1. rutile SnO2 [P42/mnm], F on O's site next to a vacancy of Sn, charge -2, spin 1/2, about C1 symmetry, nucleus: Sn with 6 O at 2.03 to 2.07 Å, 3.95 Å from the atom with the most spin: DFT-HSE06 (remark: the isotropic part lacks core polarization) isotropic ¹¹⁹Sn hyperfine coupling a 21.4 MHz, axial ¹¹⁹Sn hyperfine coupling b (A∥ = a + 2b) -0.30 MHz